{"compound": "Hf2Si", "space_group": "No. 189", "system": "(10-10) slab, 18.8 Å slab", "method": "vdW-DF2", "density of states N(E) averaged over approximately EF ± 0.2 eV [states/eV per atom]": 0.691}
{"compound": "Cu2Ti", "space_group": "No. 191", "method": "optB86b-vdW", "density of states N(E) averaged over approximately EF ± 0.2 eV [states/eV per atom]": 0.752, "Fermi-surface average of vF [10⁵ m/s]": 3.926}
{"compound": "Mn2Zr2CGe2", "space_group": "I4/mmm", "method": "r²SCAN", "density of states N(E) averaged over approximately EF ± 0.2 eV [states/eV per atom]": 0.430, "spin polarization near the Fermi level [%]": -8.78, "largest local spin magnetic moment μ_spin [μ_B]": 3.036}
{"compound": "InAg2Sr2", "space_group": "No. 127", "system": "(1 0 1) slab, 9.4 Å slab", "method": "LDA", "density of states N(E) averaged over approximately EF ± 0.2 eV [states/eV per atom]": 0.629}
{"compound": "BiMg8", "space_group": "No. 139", "system": "(1 0 0) slab, 14.6 Å slab", "method": "LDA", "density of states N(E) averaged over approximately EF ± 0.2 eV [states/eV per atom]": 0.413}
{"compound": "Cr2Ta2C3", "space_group": "C2/m", "system": "(110) surface, 8.6 Å film", "method": "HSE06", "density of states N(E) averaged over approximately EF ± 0.2 eV [states/eV per atom]": 0.365}
{"compound": "InPt2Sc", "space_group": "No. 225", "system": "(1 1 0) slab, 11.5 Å slab", "method": "BLYP", "remark": "doubtful", "density of states N(E) averaged over approximately EF ± 0.2 eV [states/eV per atom]": 0.460}
{"compound": "Au2Ho", "space_group": "No. 139", "method": "PBEsol+SOC", "remark": "doubtful", "density of states N(E) averaged over approximately EF ± 0.2 eV [states/eV per atom]": 1.381}
{"compound": "Co2Fe6N", "space_group": "No. 139", "system": "(1 0 1) slab, 16.5 Å slab", "method": "r²SCAN", "density of states N(E) averaged over approximately EF ± 0.2 eV [states/eV per atom]": 0.463, "spin polarization near the Fermi level [%]": -25.09, "largest local spin magnetic moment μ_spin [μ_B]": 2.958}
{"compound": "V2Se3", "space_group": "P-1", "system": "(001) surface, 7.8 Å film", "method": "GGA-PBEsol", "remark": "not the ground state", "density of states N(E) averaged over approximately EF ± 0.2 eV [states/eV per atom]": 0.579, "spin polarization near the Fermi level [%]": 41.97, "largest local spin magnetic moment μ_spin [μ_B]": 1.649}
{"compound": "Pd3Mn2", "space_group": "No. 139", "method": "TM", "remark": "not the ground state", "density of states N(E) averaged over approximately EF ± 0.2 eV [states/eV per atom]": 0.432, "spin polarization near the Fermi level [%]": -36.33, "largest local spin magnetic moment μ_spin [μ_B]": 3.961, "observed": "Mn0.80Pd1.20 (alloy, CuAuI type, P4/mmm): ordered moment = 4.2 μB (for Mn, 298 K, neutron diffraction)"}
{"compound": "Al3Rh2Nb", "space_group": "No. 123", "system": "(1 1 0) slab, 6.2 Å slab", "method": "rev-vdW-DF2", "density of states N(E) averaged over approximately EF ± 0.2 eV [states/eV per atom]": 0.752}
{"compound": "Al2Zn3Mg2", "system": "(010)-cut slab, around 10 Å in thickness, indices relative to the ordered structure's axes, outermost Mg exchanged for Hg", "method": "GGA-PBEsol", "density of states N(E) averaged over approximately EF ± 0.2 eV [states/eV per atom]": 0.389}
{"compound": "Sn2VSe6", "space_group": "No. 162", "method": "MS0", "remark": "doubtful: the cells may differ in a second way, such as a distortion that only some of them made, so their differences needn't come from the stated change", "density of states N(E) averaged over approximately EF ± 0.2 eV [states/eV per atom]": 0.353}
{"compound": "TiV3C2P2", "space_group": "P3m1", "system": "(11-20) surface, 6.1 Å film", "method": "HSE06", "density of states N(E) averaged over approximately EF ± 0.2 eV [states/eV per atom]": 0.344}
{"compound": "Ti4NO", "space_group": "No. 109", "system": "(1 1 0) slab, 12.3 Å slab", "method": "HISS", "density of states N(E) averaged over approximately EF ± 0.2 eV [states/eV per atom]": 0.482}
{"compound": "Ca3PdZn8", "space_group": "C2/m", "system": "(100) surface, 4.4 Å film", "method": "r²SCAN", "density of states N(E) averaged over approximately EF ± 0.2 eV [states/eV per atom]": 0.555}
{"compound": "WRu2Si", "space_group": "P4/mmm", "method": "HSE06", "density of states N(E) averaged over approximately EF ± 0.2 eV [states/eV per atom]": 0.372, "Fermi-surface average of vF [10⁵ m/s]": 7.286}
{"compound": "ordered In0.2Ga0.8As0.2Sb0.8", "space_group": "No. 160", "method": "r²SCAN", "density of states N(E) averaged over approximately EF ± 0.2 eV [states/eV per atom]": 0.032}
{"compound": "BaRh2B2", "space_group": "I4/mmm", "system": "(101) surface, 3.7 Å film", "method": "rev-vdW-DF2", "remark": "doubtful", "density of states N(E) averaged over approximately EF ± 0.2 eV [states/eV per atom]": 0.608}
{"compound": "TaNbWMo", "space_group": "F-43m", "method": "GGA-PBEsol", "density of states N(E) averaged over approximately EF ± 0.2 eV [states/eV per atom]": 0.601, "Fermi-surface average of vF [10⁵ m/s]": 7.779}
{"compound": "Nb5C2", "space_group": "No. 15", "system": "(0 0 1) slab, 13.6 Å slab", "method": "HSE06", "density of states N(E) averaged over approximately EF ± 0.2 eV [states/eV per atom]": 0.374}
{"compound": "InCu4Pd7", "space_group": "No. 2", "system": "(0 0 1) slab, 6.6 Å slab", "method": "WC", "remark": "doubtful", "density of states N(E) averaged over approximately EF ± 0.2 eV [states/eV per atom]": 0.669}
{"compound": "GaCoZr4", "space_group": "No. 124", "system": "(1 0 1) slab, 8.3 Å slab", "method": "GGA-PBEsol", "density of states N(E) averaged over approximately EF ± 0.2 eV [states/eV per atom]": 1.262}